Computed values

| compound | case | functional | remark | result |
|---|---|---|---|---|
| a-Si<sub>3</sub>N<sub>4</sub> surface bearing 4.3 NH<sub>2</sub> groups and 4.3 NH groups per nm² | reaction N-H* + RuCpEt(CO)2 → N-Ru(C5H5)(CO)2* + C2H6 (RuCpEt(CO)2 = dicarbonyl(cyclopentadienyl)(ethyl)ruthenium), 1.16 nm² cell | optB88-vdW//r2SCAN+rVV10 | r2SCAN+rVV10 missed its lab check on barriers; its edge-sharing tetrahedra may be unusually reactive; one patch of a glass that a learned potential made; the slab has a lower form | energy barrier with respect to the adsorbed state 2.09 eV; apparent activation energy relative to the separated reactants 1.16 eV |
| the reaction Ru(EtCp)* + H* → Ru* + EtCpH* on Ru/Si-terminated CsCl-type RuSi(110) | EtCpH: 1-ethylcyclopentadiene | rev-vdW-DF2 | this method puts whole depositions too far uphill | reaction energy for separately adsorbed reactants and products 1.45 eV |
| low-density amorphous InGaZnO<sub>4</sub> (5.53 g/cm³) | Zn atom (with a share of the trapped electrons; neighbours O at 1.96 and 2.01 Å; nearest metal Ga at 2.51 Å; 1.53 Å from the defect) at an O vacancy (charge 0; the missing O was bonded to 1 In, 2 Ga and 1 Zn; nearest metals Zn at 1.5 Å, Ga at 1.7 Å, Ga at 2.3 Å, In at 2.4 Å and Ga at 3.7 Å) | DFT-r2SCAN | a learned potential made the glass | additional s electron count in the atom's sphere compared with its defect-free value 0.13 |
| amorphous In-Ga-Zn oxide (In:Ga:Zn = 2:1:3) | Zn atom (neighbours O at 1.92, 1.94 and 2.00 Å; nearest metal Ga at 2.86 Å; 3.33 Å from the defect) at an O vacancy holding one H (charge 0; as H on metal; the missing O was bonded to 1 In and 3 Zn; nearest metals Zn at 1.9 Å, Zn at 2.2 Å, In at 2.2 Å, Zn at 2.4 Å and Zn at 3.2 Å) | HSE06 on r2SCAN geometries | a learned potential made the glass; it may ionize in a larger cell; this form is never the stable one in HSE06 | s-orbital spin population in the atom's PAW sphere 0.021 electrons; n<sub>p</sub>↑ − n<sub>p</sub>↓ within the atomic PAW sphere 0.030 electrons; d-projected spin population within the atomic PAW sphere 0.017 electrons |